An ordered monolayer of the carboxylic acid C19H38O2 (R-COOH → RCOO* + ½ H2, R = octadecyl) on pristine Al(111) (3.63 molecules per nm², 1 per cell) was studied in r2SCAN+rVV10 on rev-vdW-DF2 geometries (remark: not checked against measurements), where its work function of the uncoated surface equals 4.17 eV.